With r2SCAN ΔSCF on r2SCAN+rVV10 geometries, we obtain for a Mn atom (in C5H5Mn; bonded to 5 C, and to 2 O of the surface) of the adsorbed product of the step O-H* + MnCp2 → O-Mn(C5H5)* + CpH on (101)-oriented α-cristobalite SiO<sub>2</sub> with a single-silanol surface concentration of 4.9 × 10¹⁴ cm⁻² (adsorbed at an areal density of 0.61/nm²) (remark: not checked against measurements; the product may have lower forms; about the mean of a spin-split line; less sure for a transition metal in a compound) an initial-state part of the Mn 2p3/2 shift (relative to Mn bonded to 8 C in gaseous Mn(MeCp)(CO)3) of -0.89 eV.